Calculated properties

When tetragonal Fe3Cu2Zn8 (I-42m) is calculated with DFT-PBE, the net moment is 0.19 μB per atom.